We ran DFT-r2SCAN on Co2NiBe2B (space group P-3m1) and found that its density is 7.05 g/cm³, its cohesive energy (E_coh) is 4.94 eV atom⁻¹ and its N(EF) is 0.23 per eV per atom.
We ran DFT-PBEsol on Ti₂MoSn (space group #63) and found that its PBEsol temperature derivative of pressure at constant volume and 300 K is 3.68 MPa/K.
We ran r2SCAN+rVV10 on Hg₂AsCl (space group #51) and found that its formation energy is -0.35 eV atom⁻¹.
We ran DFT (LDA) on CdI2-type titanium ditelluride and found that its formation energy is -0.72 eV atom⁻¹. Measurements on it find a formation enthalpy of -50.9 kcal/mol.
We ran DFT-PBEsol on LaNi₄Ga (space group #187) and found that its resistivity of a square wire of width 8 nm at 300 K is 22.9 μΩ-cm.
When CuNbO₃ (space group #161) is calculated with DFT-r2SCAN, the electron DOS mass is 3.06 mₑ, the smallest principal value of the conduction-band effective mass tensor is 0.61 mₑ, the electron effective mass in the heaviest direction is 1.32 mₑ, the vertical energy gap from the conduction band edge to the next band up is 0.76 eV, the hole density-of-states effective mass is 11.36 mₑ and the smallest principal effective mass of holes is 2.89 mₑ.
When Tl₂PbGeI₆ (space group #146) is calculated with HSE06 with spin-orbit coupling, the HSE06 band gap including spin-orbit coupling is 1.27 eV, the HSE06 spin splitting at the valence band maximum is 16 meV, the αR (VBM, HSE06) is 0.57 eV Å, the single-axis spin fraction at the valence band edge in HSE06 is 50 %, the overall proportion of VBM spin polarization along one axis from HSE06 is 50 % and the conduction-band split-off energy (HSE06) is 0.905 eV.
When chalcopyrite zinc tin antimonide is calculated with r2SCAN+rVV10, the formation energy is -0.08 eV atom⁻¹.
When GaTeI (space group Pmn21) is calculated with r2SCAN+rVV10, the electron DOS mass is 0.64 mₑ, the smallest principal value of the conduction-band effective mass tensor is 0.21 mₑ, the electron effective mass in the heaviest direction is 0.68 mₑ, the vertical energy gap from the conduction band edge to the next band up is 0.15 eV, the hole density-of-states effective mass is 1.56 mₑ and the smallest principal effective mass of holes is 0.33 mₑ.
When GaZrS₃ (space group #156) (temperature: 300, mass of: Ga, mass: 116.6) is calculated with Boltzmann equation in r2SCAN+rVV10, with Ga's mass set to 116.6, the coherence fraction κC/(κP + κC) at 300 K from r2SCAN BTE calculations with one element's mass modified is 1 %, the Γ_4ph/Γ_total of heat-carrying phonons at 300 K (r2SCAN, BTE, mass of one element changed) is 9 % and the phonon mean free path at 50% cumulative lattice thermal conductivity at 300 K (BTE, r2SCAN, one element's mass changed) is 65.2 nm.
We ran r2SCAN linear response on CaMn2Sb2 (space group P-3m1) (transition: Néel) and found that its θCW (linear response) is -1319 K.
We ran DFT-r2SCAN on GdCo4B4 (space group P42/n) and found that its bulk modulus B is 226 GPa.